## monoclinic Cs3RhBr6 (space group C2/m)
r2SCAN+rVV10 results
ΔHf: -1.43 eV/atom

## triclinic triiron tetrasulfide (space group P-1)
r²SCAN results
ΔHf: -0.43 eV/atom

## monoclinic K2Ti8O17 (space group C2/m)
r²SCAN results
ΔHf: -3.21 eV/atom

## orthorhombic Ca2Au6GeSi (space group Pmmn)
r²SCAN results
ΔHf: -0.47 eV/atom

## rhombohedral Sr3Mg2Al7 (space group R-3m)
r²SCAN results
ΔHf: -0.23 eV/atom

## cubic U3Rh4Sn13 (space group Pm-3n)
r²SCAN results
ΔHf: -0.38 eV/atom

## Na2Pb3Te4 (space group C2/m)
r2SCAN+rVV10 results
ΔHf: -0.61 eV/atom

## rhombohedral AcRhBr (space group R-3m)
r2SCAN+rVV10 results
ΔHf: -1.40 eV/atom

## orthorhombic Cu2Au2Si (space group Fmm2)
r²SCAN results
ΔHf: 0.01 eV/atom

## tetragonal Ti2MnIr2PdAl2 (space group P-4m2)
r²SCAN results
ΔHf: -0.87 eV/atom

## orthorhombic SrTb2Se4 (space group Pnma)
r2SCAN+rVV10 results
ΔHf: -2.28 eV/atom

## La2ZnSi (space group Fm-3m)
r²SCAN results
ΔHf: -0.49 eV/atom

## orthorhombic CsLiFeS2 (space group Cmme)
r²SCAN results
ΔHf: -1.21 eV/atom

## triclinic Mn2Cr13S20 (space group P-1)
r²SCAN results
ΔHf: -1.04 eV/atom

## MoFe2Pt8 (space group C2/m)
r²SCAN results
ΔHf: -0.27 eV/atom

## monoclinic Mg2Pd2In3 (space group C2/m)
r²SCAN results
ΔHf: -0.47 eV/atom